{"formula": "orthorhombic RhSi", "sg": "Pnma", "case": "V_Rh–S complex, S coordinated by 4 Si and 1 Rh", "xc": "DFT (r2SCAN)", "remark": "not checked against measurements", "binding energy of interstitial S to the vacancy (positive if they attract, without zero-point energy) [eV]": 3.36, "binding energy of interstitial S to the vacancy (positive if they attract, with zero-point energy) [eV]": 3.39}